Computed values

We ran PBEsol on neutral V_In in Ti3Rh2In3 (space group P-62m) (supercell size: 24 atoms, reference: pure elements) and found that its formation energy is 2.11 eV.
When Hg_Cd in wurtzite cadmium(II) telluride (space group P6_3mc) (site fraction 1/18) is calculated with optB86b-vdW (remark: doubtful: it includes the strain energy of another functional's geometry), the substitution energy is 0.64 eV.
When C_P in CsRbCd2P2 (space group P-3m1) (site fraction 1/8) is calculated with MS1 (remark: doubtful), the total spin magnetic moment of the cell is 0.440 Bohr magnetons and the largest on-site spin moment is 0.184 Bohr magnetons.
We ran rMS-RPBEl on a neutral Tl vacancy (site 2 of 2) in RbLaTl2I6 (space group R3) (30-atom cell, from the pure elements) (remark: doubtful: it includes the strain energy of another functional's geometry) and found that its formation energy is 1.93 eV.
When Ru3PtGa4 (space group R-3m) is calculated with r2SCAN+D3(BJ), the DOS within ~0.2 eV of E_F is 0.273 states/eV per atom.
We ran r²SCAN on the (110) surface plane of MgRuGa (space group I4mm) (11.2 Å thick) and found that its DOS within ~0.2 eV of E_F is 0.545 states/eV per atom.
We ran HSE06 on the (100) surface plane of ScZr2Co (space group Pnma) (9.2 Å thick) and found that its vacuum work function is 3.46 eV.
When the (110) surface of Zr4ZnIn (space group C2/m) (10.9 Å film) is calculated with HSE06 (remark: doubtful: it includes the strain energy of another functional's geometry), the surface energy σ is 1.64 J/m^2.
We ran r²SCAN on neutral Ar_i in KNaTeBr6 (space group P312) (27-atom simulation cell) and found that its maximum host-atom displacement Δr_max is 0.707 Å.
When β-ytterbium orthoborate is calculated with PBEsol (remark: 4f levels left out), the theoretical widest DOS gap near the Fermi level E_F is 5.305 eV and the theoretical HOMO-LUMO gap is 5.305 eV.
We ran r2SCAN-L on Rh_Cu in α-copper(I) gallium oxide (7.69% Rh substitution) and found that its theoretical HOMO-LUMO gap is 0.154 eV.
When the (110) surface of Nb5WMn4 (space group P4/mmm) (6.5 Å film) is calculated with HSE06, the DOS within ~0.2 eV of E_F is 0.466 states/eV per atom, the spin polarization around the Fermi energy is -20.91 % and the largest on-site spin moment is 3.772 Bohr magnetons.